DFT results

the reaction Ir(MeCp)(cod)* → Ir(cyclo[CCH2CH2CHCHCH2CH2CH])(MeCp)* + H* on Ir(100) (cod: 1,5-cyclooctadiene) was studied in rev-vdW-DF2 (remark: this method puts whole depositions too far uphill; an adsorbate's ring lies on the surface, and has nearly left its metal), where its energy of reaction with all species adsorbed separately equals -3.46 eV.
Within rev-vdW-DF2, the reaction Hf(CH3O)(MeCp)2(CH3)* → Hf(CH3O)(MeCp)2(CH2)* + H* on Si-terminated HfSi(210) (axes b < c < a) (remark: this method puts whole depositions too far uphill) is found to have an energy of reaction with all species adsorbed separately of -0.36 eV.